{"formula": "aqueous [Mn(C2HO4)(H2O)4]⁺ ion", "case": "octahedral, sextet, ligand bound by 2 carboxyl O, protonated at carboxyl O; ligand, in any protonation state: oxalate", "xc": "ωB97M-V/SMD//B3LYP-D4 with no outer waters", "intrinsic atomic orbital charge on Mn [e]": 1.47, "intrinsic atomic orbital charge on the oxalate ligand [e]": -0.82, "mean intrinsic atomic orbital charge per water ligand [e]": 0.09, "intrinsic atomic orbital charge on the most positive H [e]": 0.442, "spin population on Mn": 4.80}